DFT results

Within DFT-LDA, BaSrOI2 (Ima2) (remark: doubtful: it includes the strain energy of another functional's geometry) is found to have an energy of mixing from Sr2OI2 and Ba2OI2 in the Ibam structure of 7.809 meV/atom.